formula	symmetry	case	theory	remark	result
amorphous In-Ga-Zn oxide (In:Ga:Zn = 1:3:6)	-	O atom (bonded to 2 Ga and 1 Zn; 2.65 Å from the defect) at an O vacancy holding two H (charge 0; as two H on metals; the missing O was bonded to 2 Ga and 1 Zn; nearest metals Ga at 1.8 Å, Ga at 1.9 Å, Zn at 2.5 Å, Ga at 2.6 Å and Zn at 3.2 Å)	LAK on r2SCAN geometries	such values missed their lab check; a learned potential made the glass	NQCC C_Q for ¹⁷O 4.96 MHz
wurtzite AlN	P63mc	Tc on Al's site, charge +1, spin 1/2, about Cs symmetry, nucleus: N with 3 Al at 1.90 to 1.92 Å and 1 Tc at 1.96 Å, 1.96 Å from the atom with the most spin, mean of 2 alike	HSE06	-	¹⁴N Fermi contact hyperfine constant -1.84 MHz; axial part b of the ¹⁴N hyperfine interaction (A∥ = a_iso + 2b) 1.89 MHz; C_Q(¹⁴N) -1.32 MHz; EFG asymmetry parameter η 0.85; N↑ − N↓ in the atom's Voronoi cell 0.021 electrons; s-projected spin magnetization within the atom's PAW sphere -0.001 electrons
amorphous In-Ga-Zn-O (In:Ga:Zn = 2:3:1)	-	O atom (bonded to 1 In, 1 Ga and 1 Zn; to 2 In, 1 Ga and 1 Zn without the defect; 3.28 Å from the defect) at an O vacancy (charge 0; the missing O was bonded to 2 In and 2 Ga; nearest metals Ga at 1.7 Å, In at 1.9 Å, Ga at 2.6 Å, In at 2.7 Å and Ga at 3.6 Å)	r²SCAN	such values missed their lab check; a learned potential made the glass	NQCC C_Q for ¹⁷O 3.61 MHz; EFG asymmetry parameter η 0.63
a Ge vacancy near the interface of SiO2 on Si0.75Ge0.25(110) strained to Si	-	6.5 Å into the Si0.75Ge0.25 from interface 2, at a site bonded to 1 Ge + 3 Si	HSE06	one site in one model; shallow levels aren't counted; includes a wider rearrangement of the stack	stable charge state q at E_F = E_V (Si0.75Ge0.25) 0.00 e; charge state with the lowest formation energy for E_F at the CBM of Si0.75Ge0.25 -2 e
an extra Al atom in amorphous Hf2Si2O5N2	-	charge +1, Fermi level at mid-gap, mean over cells' lowest sites	PBEsol on r2SCAN geometries	not checked against measurements; a learned potential made the glass; charge or spin leaves the guest in some cells	incorporation energy with respect to bulk Al -1.08 eV; solution energy relative to a free Al atom -4.89 eV
InP (indium(III) phosphide)	-	copper at an interstitial site (Cu_i), defects of charge +1, ignoring scattering from mobile carriers	HSE06 (partly with r2SCAN force constants) + T-matrix and Boltzmann transport	the same calculation in r2SCAN missed its lab check on dopants that give free carriers; the defect's scattering is probably a little low; rough, as it relaxed to another structure than r2SCAN's; that move may be an artifact of one k-point	defect density required to reduce the lattice thermal conductivity by 10% at room temperature 1.2e+18 per cm³; defect density required to reduce the lattice thermal conductivity by 50% at room temperature 3.8e+19 per cm³
gaseous Co(CO)2(NO)(N2)	-	name: dicarbonyl(dinitrogen)(nitrosyl)cobalt	G0W0@ωB97X-D3(BJ)//ωB97X-D3(BJ)	not checked against measurements; spin-contaminated	negative of the energy of occupied level 1 relative to vacuum, counted from the highest, degenerate levels grouped 8.1 eV; negative of the energy of occupied level 2 relative to vacuum, counted from the highest, degenerate levels grouped 8.2 eV; negative of the energy of occupied level 3 relative to vacuum, counted from the highest, degenerate levels grouped 8.9 eV; negative of the energy of occupied level 4 relative to vacuum, counted from the highest, degenerate levels grouped 9.1 eV; negative of the energy of occupied level 5 relative to vacuum, counted from the highest, degenerate levels grouped 9.2 eV; negative of the energy of occupied level 6 relative to vacuum, counted from the highest, degenerate levels grouped 9.9 eV
ZrC (zirconium monocarbide)	Fm-3m, cubic	manganese impurity atoms dissolved, chemical potentials bounded by the elemental phases or spontaneous vacancy formation, competing compounds not considered	r²SCAN	this method missed its lab check; this route is in doubt	equilibrium activation energy Q for diffusion via Zr vacancies in the Zr-rich limit, measured from its lowest-energy site 10.99 eV; equilibrium activation energy for diffusion by the C vacancy mechanism, relative to its most stable site (Zr-rich limit) 4.04 eV; equilibrium activation energy for diffusion by the Zr vacancy mechanism, relative to its most stable site (C-rich limit) 9.85 eV; equilibrium activation energy Q for diffusion via C vacancies in the C-rich limit, measured from its lowest-energy site 7.47 eV
hexagonal lanthana	-	yttrium incorporated on the lanthanum sublattice neighboring yttrium incorporated on the lanthanum sublattice (Y_La–Y_La), in the q = 0 charge state	r²SCAN	-	⟨q_Bader⟩ over 2 O atoms at 1.4 Å from the defect centre -1.39 e; ⟨q_Bader⟩ over 4 O atoms at 3.0 Å from the defect centre -1.39 e; ⟨q_Bader⟩ over 2 La atoms at 3.3 Å from the defect centre 2.08 e; ⟨q_Bader⟩ over 4 O atoms at 3.5 Å from the defect centre -1.45 e; ⟨q_Bader⟩ over 2 La atoms at 4.3 Å from the defect centre 2.09 e; Bader effective charge of an individual O atom at a distance of 4.5 Å from the defect center -1.45 e
substitutional Zr on the Ta site in amorphous Ta50Si20N30	-	average over sites	PBEsol on r2SCAN geometries	not checked against measurements; a learned potential made the glass; some hops end in hardly any well; sites were chosen for an easy hop of the host's atom	jump barrier into an adjacent tantalum vacancy 1.28 eV
the reaction CCHC(CC)CC* → CCHCCC* + C2* on Al/Ru-terminated RuAl(110)	-	-	rev-vdW-DF2	this method missed its lab check	transition-state energy relative to the adsorbed reactant 1.18 eV
glassy La2Si2O7	-	reaction Si-O + HCl → Si-Cl + H-O of one molecule with one Si-O bond, at a 1.69 Å scissile bond chosen as representative, where the attacked silicon has 4 O ligands and the leaving oxygen binds 2 Si and 1 La at 90° and 135° to the bond	r2SCAN on r2SCAN+rVV10 geometries	barely checked against measurements; a learned potential made the glass; other bonds change too; probably about 0.2 eV too low, to judge by coupled cluster on molecules; the search is unsure in glasses with a metal; the highest of 3 saddles; includes the molecule's move from another atom, where it may react more easily; leaves out any barrier to the bond's final parting	reaction barrier measured from the molecule's most stable state beside the bond 0.12 eV